Calculated properties

At the DD-RSH-CAM, as a correction to r²SCAN level, a (010) slab of BaSrAl2Ge2N6 (Pc, monoclinic) shows an EA (DD-RSH-CAM) of 0.36 eV and a DD-RSH-CAM ionization energy (IE) of the lowest-energy facet of 5.03 eV.